Simulation summary

Pt<sub>2</sub>ZnCoO<sub>4</sub> (platinum zinc cobalt oxide) (space group P2/m), (100)-plane biaxial strain: -3% by PBEsol -> average DOS within approximately ±0.2 eV of the Fermi level 0.584 states/eV per atom, E(ε) − E(0) 26.02 meV atom⁻¹, avg. in-plane stress (+ = tension) -13.02 GPa
Ca<sub>2</sub>Cd<sub>3</sub>Si (calcium cadmium silicide) (space group R-3m) by LDA -> average DOS within approximately ±0.2 eV of the Fermi level 0.483 states/eV per atom
CrFeCl4 (space group Cm), +1.2% biaxial strain in the (001) plane by LDA -> average DOS within approximately ±0.2 eV of the Fermi level 0.724 states/eV per atom, spin polarization ratio near the Fermi energy -19.72 %, maximum atom-resolved spin moment 3.696 μ_B, E(ε) − E(0) 1.751 meV atom⁻¹, avg. in-plane stress (+ = tension) 1.145 GPa
HfZrNbS<sub>6</sub> (hafnium zirconium niobium sulfide) (space group P3m1), (0001)-plane biaxial strain: +2.4%, cell clamped out of plane by PBE+D3(BJ) -> average DOS within approximately ±0.2 eV of the Fermi level 0.321 states/eV per atom, E(ε) − E(0) 11.83 meV atom⁻¹, avg. in-plane stress (+ = tension) 3.829 GPa
CoRu (space group Pm-3m) by PBEsol -> average DOS within approximately ±0.2 eV of the Fermi level 1.704 states/eV per atom, Fermi-surface average of v<sub>F</sub> 3.142 10⁵ m/s, spin polarization ratio near the Fermi energy -52.88 %, maximum atom-resolved spin moment 1.288 μ_B
VHfTaSe6 (space group P3m1) by LDA -> average DOS within approximately ±0.2 eV of the Fermi level 0.510 states/eV per atom, spin polarization ratio near the Fermi energy 11.69 %, maximum atom-resolved spin moment 0.837 μ_B
BiRuAl2O6 (space group R3) by PBEsol -> average DOS within approximately ±0.2 eV of the Fermi level 0.429 states/eV per atom, spin polarization ratio near the Fermi energy -92.12 %, maximum atom-resolved spin moment 0.736 μ_B
Ta<sub>2</sub>N<sub>3</sub> (tantalum nitride) (space group P-3m1), at the lattice parameters of V<sub>2</sub>N<sub>3</sub> by r2SCAN -> average DOS within approximately ±0.2 eV of the Fermi level 0.245 states/eV per atom
TaWMoP<sub>3</sub> (tantalum tungsten molybdenum phosphide) (space group Cm), (100)-plane biaxial strain: -2% by PBE -> average DOS within approximately ±0.2 eV of the Fermi level 0.480 states/eV per atom, E(ε) − E(0) 15.97 meV atom⁻¹, avg. in-plane stress (+ = tension) -8.670 GPa
CsCl-type MgLu by r2SCAN -> average DOS within approximately ±0.2 eV of the Fermi level 0.940 states/eV per atom, Fermi-surface average of v<sub>F</sub> 4.616 10⁵ m/s
MgAgAs-type ErNiSb by PBEsol (remark: doubtful) -> average DOS within approximately ±0.2 eV of the Fermi level 1.618 states/eV per atom, spin polarization ratio near the Fermi energy -82.46 %
ZrAgZnC<sub>2</sub> (zirconium silver zinc carbide) (space group I-4m2) by PBE -> average DOS within approximately ±0.2 eV of the Fermi level 0.436 states/eV per atom, elastic constant C<sub>11</sub> 129.8 GPa, elastic constant C<sub>12</sub> 100.9 GPa, elastic constant C<sub>13</sub> 55.37 GPa, elastic constant C<sub>33</sub> 150.3 GPa, elastic constant C<sub>44</sub> -1.13 GPa
intermetallic FeCoPdNi (space group Pmmm) by PBE (remark: doubtful) -> average DOS within approximately ±0.2 eV of the Fermi level 0.725 states/eV per atom
Ge2V3C3Sn2 (space group P3m1), on the lattice of Ge2Si3C3Sn2 by MS2 -> average DOS within approximately ±0.2 eV of the Fermi level 0.444 states/eV per atom, spin polarization ratio near the Fermi energy 33.03 %, maximum atom-resolved spin moment 1.237 μ_B
intermetallic NbW<sub>2</sub>Mo (space group P2/m), (001)-plane biaxial strain: +2% by PBEsol -> average DOS within approximately ±0.2 eV of the Fermi level 0.431 states/eV per atom, Fermi-surface average of v<sub>F</sub> 7.569 10⁵ m/s, E(ε) − E(0) 16.84 meV atom⁻¹, avg. in-plane stress (+ = tension) 8.474 GPa
FeBrCl, ultrathin sheet, at the lattice parameters of CuBrCl by PBE -> average DOS within approximately ±0.2 eV of the Fermi level 1.056 states/eV per atom, spin polarization ratio near the Fermi energy -100 %, maximum atom-resolved spin moment 3.608 μ_B
intermetallic NaIn (space group Pmmn), at the lattice parameters of NaCd by PW91 -> average DOS within approximately ±0.2 eV of the Fermi level 0.364 states/eV per atom
Cd3Zn (space group Pm-3m) by PBE -> average DOS within approximately ±0.2 eV of the Fermi level 0.358 states/eV per atom
intermetallic Zr<sub>3</sub>Al (space group Pm-3n) by r2SCAN -> average DOS within approximately ±0.2 eV of the Fermi level 1.083 states/eV per atom, Hill-averaged shear modulus G<sub>H</sub> 50.89 GPa, modulus of elasticity (Hill average) 130.7 GPa, elastic constant C<sub>11</sub> 181.4 GPa, elastic constant C<sub>12</sub> 60.43 GPa, elastic constant C<sub>44</sub> 45.32 GPa; vs measured: Zr3Al (L1_2, Pm-3m): Young's modulus = 135 GPa
TiNbMo2 (space group Imm2), -0.8% uniaxial strain along [100] by PBEsol -> average DOS within approximately ±0.2 eV of the Fermi level 0.832 states/eV per atom, Fermi-surface average of v<sub>F</sub> 4.464 10⁵ m/s, E(ε) − E(0) 0.863 meV atom⁻¹, σ<sub>uniaxial</sub> (tensile > 0) -2.003 GPa
intermetallic NiW (space group Pmm2), (001)-plane biaxial strain: -1.5%, cell clamped out of plane by PBEsol -> average DOS within approximately ±0.2 eV of the Fermi level 0.878 states/eV per atom, E(ε) − E(0) 12.24 meV atom⁻¹, avg. in-plane stress (+ = tension) -10.12 GPa
La<sub>2</sub>NiSnO<sub>6</sub> (lanthanum nickel tin oxide) (space group P4/mmm) by AM05 -> average DOS within approximately ±0.2 eV of the Fermi level 0.176 states/eV per atom, spin polarization ratio near the Fermi energy 10.22 %
NbTe4W (space group P-6m2), -1% [11-20] uniaxial strain by rev-vdW-DF2 -> average DOS within approximately ±0.2 eV of the Fermi level 0.608 states/eV per atom, E(ε) − E(0) 0.924 meV atom⁻¹, σ<sub>uniaxial</sub> (tensile > 0) -0.981 GPa
MoNa2O6Ti (space group P4/mmm, tetragonal) by AM05 (remark: doubtful) -> average DOS within approximately ±0.2 eV of the Fermi level 0.080 states/eV per atom